Simulation summary

Pd5CdAs (space group P4/mmm, No. 123), r2SCAN-optimized geometry | HSE06 + Boltzmann transport with a constant mean free path (remark: the same calculation in r2SCAN missed its lab check) | apparent charge-carrier density from the modulus of the mean Hall constant at 295 K 2.43 ×10²² cm⁻³ | Hall mobility at 295 K normalized to a 1 nm mean free path 1.62 cm2/V·s
Al3Sc (space group Pm-3m, No. 221), zirconium on a scandium site at a coherent twin boundary (CTB) on (111) | PBEsol on r2SCAN geometries (remark: not checked against measurements; the reference site may not be converged) | ΔE_seg (site adjacent to the fault plane, nearest position, negative = segregation favored) 0.079 eV | minimum segregation energy among sites near the fault, negative if attractive 0.036 eV